Computed values

* CuGa3Bi2Te2 (P-4m2): PET-MAD-S 1.6 (machine-learned potential) bulk modulus 46 GPa
* Sr2CrNbO6 (C2/m): PET-OMat-S+D3(BJ) (machine-learned potential) (remark: not the ground state) bulk modulus 164 GPa
* TiPtZnIn (No. 216): MACE-MPA-0 (machine-learned potential) bulk modulus 140 GPa
* Ra4SbP3H4 (No. 160): PBEsol bulk modulus 30 GPa
* Mg2CuIn (Cmmm): PET-OMat-S (machine-learned potential) bulk modulus 52 GPa
* Rb3KH4 (No. 65): HSE06 bulk modulus 12 GPa
* InHgBi2Sb2 (Pm): HSE06 bulk modulus 32 GPa
* CsAuS (No. 63): PET-OMAD-S (machine-learned potential) bulk modulus 14 GPa
* InSnO3 (P-31m): HSE06+D3(BJ) bulk modulus 101 GPa
* CaPtAu2 (No. 123): HSE06 bulk modulus 112 GPa
* AgIn5S4Se4 (P-42m): PET-OMat-S (machine-learned potential) bulk modulus 26 GPa
* CsRb2MgBr5 (No. 71): PET-MAD-S 1.6+D3(BJ) (machine-learned potential) bulk modulus 17 GPa